PBEsol predicts that MgGaAlSeS$_{2}$Te (P1) has a B$_{0}$ of 37 GPa.

r2SCAN gives perovskite SrFeO$_{3}$ (uniaxial strain ∥ [001]: +1.5%) an average volume per atom of 11.3 Å3/atom.

PBEsol predicts that MnZnCo2Se4 (P-42m) (remark: doubtful) has a density of states within about 0.4 eV of the Fermi energy of 0.681 states/eV per atom, a spin polarization ratio near the Fermi energy of -52.16 %, a Voigt–Reuss–Hill shear modulus of 20.20 GPa, a VRH-averaged elastic modulus E of 52.31 GPa, a highest Γ-point phonon frequency of the simulation cell of 301.4 cm-1 and a maximum atom-resolved spin moment of 2.197 μB.

PBEsol predicts that CsNa$_{2}$SbSe$_{4}$ (I$\bar{4}$2m) has a B$_{0}$ of 18 GPa.

rSCAN predicts that BaPtZn (P$\bar{6}$m2) (remark: doubtful: it includes the strain energy of another functional's geometry) has a ΔE$_{f}$ of -0.69 eV/atom.

r2SCAN-L predicts that MnPtF6 (R-3) has a net magnetization of 0.00 μ_B/atom.

r2SCAN predicts that NbPt3 (P4/mmm) has a density of states within about 0.2 eV of the Fermi energy of 0.730 states/eV per atom, an average v$_{F}$ of 6.063 10⁵ m/s, a Voigt–Reuss–Hill shear modulus of 90.36 GPa, a VRH-averaged elastic modulus E of 241.9 GPa, an elastic constant C$_{11}$ of 416.7 GPa and an elastic constant C$_{12}$ of 133.3 GPa.

PBEsol predicts that NbPdSi (I4mm) has a ΔE$_{f}$ of -0.49 eV/atom.